DFT results

KSnN [P63mc] was studied in r2SCAN+rVV10, where its formation energy equals -0.18 eV/atom. Within DFT (r2SCAN), SrCoSn<sub>3</sub> [I4mm] is found to have a formation energy of -0.30 eV/atom.